Calculated properties

InNi2Np2 (space group P4/mbm), (100)-oriented surface, 3.5 Å film by PBEsol (remark: not the ground state) -> electronic density of states near the Fermi level (within about 0.2 eV) 3.615 states/eV per atom, spin polarization near EF 84.40 %
Hf8Si (space group I4/mmm), (100) surface, 13.9 Å film by HSE06 -> electronic density of states near the Fermi level (within about 0.2 eV) 0.672 states/eV per atom
In2PdZr (space group Cmcm) by HSE06 -> electronic density of states near the Fermi level (within about 0.2 eV) 0.468 states/eV per atom
In2LaMgZn (space group I-4m2) by PBEsol -> electronic density of states near the Fermi level (within about 0.2 eV) 0.283 states/eV per atom, Hill shear modulus 31.96 GPa, E_Hill 81.22 GPa, second-order elastic constant C11 89.77 GPa, second-order elastic constant C12 44.17 GPa, second-order elastic constant C13 41.99 GPa
ordered ZrIn0.5Al0.5 (space group Pmmm), (110)-oriented surface, 10.0 Å film by SG4 -> electronic density of states near the Fermi level (within about 0.2 eV) 0.950 states/eV per atom
AuPt (space group Cmmm), (100)-oriented surface, 9.7 Å film by EV93 (remark: doubtful) -> electronic density of states near the Fermi level (within about 0.2 eV) 0.734 states/eV per atom
CrN (space group P63/mmc), (11-20)-oriented surface, 6.6 Å film by PBEsol (remark: doubtful) -> electronic density of states near the Fermi level (within about 0.2 eV) 0.721 states/eV per atom, spin polarization near EF 1.70 %, highest spin magnetic moment among all atomic sites 0.944 Bohr magnetons
C8La (space group P6/mmm), (10-11)-oriented surface, 9.5 Å film by LDA -> electronic density of states near the Fermi level (within about 0.2 eV) 0.267 states/eV per atom
CuHfPd (space group P4/mmm), (110)-oriented surface, 9.5 Å film by HSE06 -> electronic density of states near the Fermi level (within about 0.2 eV) 0.402 states/eV per atom
Sr2In3 (space group Fdd2) by PBEsol -> electronic density of states near the Fermi level (within about 0.2 eV) 0.559 states/eV per atom, Hill shear modulus 21.21 GPa, E_Hill 53.03 GPa, νH 0.250, longitudinal sound speed in the polycrystalline material 3.371 km/s, aggregate shear-wave velocity VS 1.946 km/s
AlB2 (space group P6/mmm), (11-20)-oriented surface, 7.5 Å film by WC -> electronic density of states near the Fermi level (within about 0.2 eV) 0.189 states/eV per atom
AsNbP2Ta2 (space group Amm2), (010)-oriented surface, 10.0 Å film by PBEsol -> electronic density of states near the Fermi level (within about 0.2 eV) 0.455 states/eV per atom
HfN3VZr (space group Imm2), (010)-oriented surface, 4.4 Å film by HSE06 -> electronic density of states near the Fermi level (within about 0.2 eV) 0.251 states/eV per atom, spin polarization near EF -32.59 %, highest spin magnetic moment among all atomic sites 2.086 Bohr magnetons
Rh2Ta (space group Cmcm), (001)-oriented surface, 9.7 Å film by HSE06 -> electronic density of states near the Fermi level (within about 0.2 eV) 0.446 states/eV per atom
Al2Ru3Ta (space group P4/mmm), (110)-oriented surface, 8.7 Å film by r2SCAN (remark: doubtful) -> electronic density of states near the Fermi level (within about 0.2 eV) 0.674 states/eV per atom
AlRu2Sc3 (space group P4/mmm) by OFR2 -> electronic density of states near the Fermi level (within about 0.2 eV) 0.494 states/eV per atom